Computed values

Formula & Case & Functional & Computed band gap [eV] \\
\hline
MgPd6Ga8 & (10-11) film, about 12 Å thick (on the ordered crystal's own axes) & HSE06 & 0.00 \\